Within r2SCAN, nickel cadmium germanide (Ni₄Cd₃Ge₃) (P2/m) (pressurized to 10 GPa) is found to have a N(E) within ~0.2 eV of E_F of 0.305 states/eV per atom.
Within LDA, Ni₂Cu₃ intermetallic (C2/m) (ε_[100] = -2%, uniaxial) (remark: doubtful: the average over energy may be far from the value at the Fermi level itself, and can even change the other way) is found to have a N(E) within ~0.2 eV of E_F of 0.811 states/eV per atom.
Within SCAN, HfTiGe₂Si₂ (F222) ((010) biaxial strain, ε = +1.6%) is found to have a N(E) within ~0.2 eV of E_F of 0.348 states/eV per atom.
zirconium titanium palladium silicide (Zr₂TiPdSi₄) (Pm) (ε_[001] = +1.5%, uniaxial) was studied in r2SCAN, where its N(E) within ~0.2 eV of E_F equals 0.375 states/eV per atom, its energy difference ΔE with respect to the unstrained lattice equals 0.903 meV atom⁻¹ and its stress along the uniaxial loading direction (positive for tension) equals 1.252 GPa.
Within AM05, Ni₃Sn₄ intermetallic (C2/m) ((001) biaxial strain, ε = +0.5%) is found to have a N(E) within ~0.2 eV of E_F of 0.415 states/eV per atom.
Within PBE, tantalum indium selenide (TaInSe₂) (P6̄m2) is found to have a N(E) within ~0.2 eV of E_F of 0.387 states/eV per atom and a mean magnitude of the group velocity on the Fermi surface of 4.485 10⁵ m/s.
Within r2SCAN, TiWGe (P-62m) (at 12 GPa) is found to have a N(E) within ~0.2 eV of E_F of 0.757 states/eV per atom.
Within PBEsol, Fe₃Pd₅ intermetallic (Pm) is found to have a N(E) within ~0.2 eV of E_F of 0.831 states/eV per atom, a spin polarization near the Fermi level of -52.97 % and a maximum spin magnetic moment on a single atom of 2.982 μ_B.
CoPt3GeSi3 (Pm) (+1% biaxial strain in the (010) plane) was studied in vdW-DF-cx, where its N(E) within ~0.2 eV of E_F equals 0.291 states/eV per atom, its energy difference ΔE with respect to the unstrained lattice equals 1.868 meV atom⁻¹ and its average in-plane stress (tensile positive) equals 2.029 GPa.
Within LDA, MoCo2 (Fd-3m) is found to have a N(E) within ~0.2 eV of E_F of 1.806 states/eV per atom and a maximum spin magnetic moment on a single atom of 0.000 μ_B.
Within LDA, hafnium tantalum selenide (HfTaSe₄) (P2/m) is found to have a N(E) within ~0.2 eV of E_F of 0.363 states/eV per atom.
HfTaCN (P3m1) (at the lattice parameters of HfWCN) was studied in r2SCAN, where its N(E) within ~0.2 eV of E_F equals 0.596 states/eV per atom and its mean magnitude of the group velocity on the Fermi surface equals 3.401 10⁵ m/s.